First-principles data

1. Al12 Mg16 Zr1 (R3m, #160): DFT-r2SCAN bulk modulus B 58 GPa